1. uncovered (110) face of tantalum, surface Ta atom (bonded to H and 10 Ta, and to Si of the adsorbate; 0.1 Å above the adsorbate-free surface's top heavy atom) beside the adsorbed product of the step SiH4 → SiH3* + H*, surface coverage 0.81 nm⁻²: RPBE ΔSCF on r2SCAN+rVV10 geometries (remark: its lab check passed, but had no case like this; the product may have lower forms) Ta 4f7/2 BE (vs. EF, one-point calibration to experiment) 21.85 eV, EB(Ta 4f7/2) − EB(substrate Ta 4f7/2) 0.28 eV
2. bare, distorted (100) surface of cubic TaN, surface Ta atom (bonded to 5 N, and to O of the adsorbate; 0.1 Å below the adsorbate-free surface's top heavy atom; one of 4 alike) beside intact adsorbed RuO4, surface coverage 0.65 nm⁻²: PBEsol ΔSCF on r2SCAN+rVV10 geometries (remark: its lab check passed, but had no case like this; the thin slab distorts; the surface is metastable, as it has a lower form; partly dissociated, with a bond stretched by over 18%; may be in another magnetic state; the slab is probably too thin, so it may be 0.4 eV off; its calibration, in a metal, may not carry over; a bond of the surface opens) Ta 4f7/2 BE (vs. EF, one-point calibration to experiment) 24.19 eV